DFT results

When the third TS of the aqueous Ga(OH)2(H2O)-AsH2 + HBr reaction (Ga-As bond-breaking pathway, cluster model of GaAs) (3 further explicit waters, etchant at 1 mol/L, its parts already together, a path on which the metal first binds the new group; at this point: Ga-As breaks) is calculated with ωB97M-V/SMD//B3LYP-D4, the Ga-As Wiberg bond order (bond to the leaving group) is 0.31, the intrinsic atomic orbital charge on the central Ga is 1.05 e and the intrinsic atomic orbital charge on the leaving As is 0.23 e.